| formula | space group | method | result |
|---|---|---|---|
| Ca3Pt2 | P-3m1 | r²SCAN | average QTAIM atomic volume of Ca 15.0 Å3; average QTAIM atomic volume of Pt 40.0 Å3 |
| Ba₂AgRuO₆ | Pmmn, orthorhombic | HSE06 | computed minimum direct energy gap 0.73 eV |
| Fr2NaCeBr6 | Fm-3m | r²SCAN+U | magnetic moment on the cerium atom 1.00 μB |
| Rb₆OTe₂ | P-3m1, trigonal | r²SCAN+rVV10 | conduction-band effective mass parallel to the ab plane 0.35 m_0; electron effective mass along the c axis 0.31 m_0 |